First-principles data

| Crystal | Symmetry | Case | Functional | Remark | Result |
|---|---|---|---|---|---|
| orthorhombic Na2Ga2GeS6 | Fdd2 | neutral vacancy on the sulfur sublattice (site 3 of 3), 44-atom cell, from the pure elements | r2SCAN | - | formation energy 1.8 eV |
| monoclinic SrSn4 | C2/c | antimony atom occupying a tin lattice site (11-fold site), 1 in 24 | PET-OMat-S (machine-learned potential) | - | substitution energy 0.0 eV |
| triclinic YRuAl11 | P-1 | neutral yttrium on the aluminum site (next to 10 Al), 26-atom cell | r2SCAN+SOC | - | density of states within about 0.4 eV of the Fermi level 0.401 states/eV per atom |
| rhombohedral CdOsF6 | R-3 | neutral vacancy on the fluorine sublattice, 32-atom cell | r2SCAN | doubtful: differences from other cells or methods may come from unequal k-meshes, smearings or other settings | largest spin moment on one atom 1.781 μB |
| rhombohedral WSi4C5 | R3m | tin atom occupying a silicon lattice site (site 4 of 4), 1 in 16 | r2SCAN | doubtful: the cells may differ in a second way, such as a distortion that only some of them made, so their differences needn't come from the stated change | density of states within about 0.4 eV of the Fermi level 0.217 states/eV per atom |
| trigonal La2Pt3PdSn2(11-20) slab | P3m1 | 11.5 Å film | HSE06 | doubtful: it includes the strain energy of another functional's geometry | surface energy 1.1 J/m2 |
| tetragonal Ti5IrGa2(100) slab | I4/mmm | 9.0 Å film | r2SCAN | - | surface energy 1.9 J/m2 |
| Sc6PtCu5 | Cmmm | - | PBEsol | without LO-TO splitting | highest zone-center phonon 266 cm-1 |
| orthorhombic CsSc2F7 | Cmmm | lutetium atom occupying a scandium lattice site, 1 in 8 | DSH | - | calculated widest gap near the Fermi level 11.84 eV; calculated gap between filled and empty levels 11.84 eV |
| trigonal Ta3W3C2N4 | P3m1 | - | r2SCAN+D3(BJ)+SOC | - | density of states within about 0.4 eV of the Fermi level 0.169 states/eV per atom |
| PbCd3S4 | Pm | - | HSE06 | - | calculated widest gap near the Fermi level 1.667 eV; calculated gap between filled and empty levels 1.667 eV |
| tetragonal In4P2AsSb | I-4 | - | r2SCAN | - | lattice constant a 6.120 Å; lattice constant c 12.20 Å |